Calculated properties

We ran r2SCAN meta-GGA on the Ti-V-Co compound Ti₂VCo₃ (P-3m1) and found that its net magnetization is 0.7 μB per atom.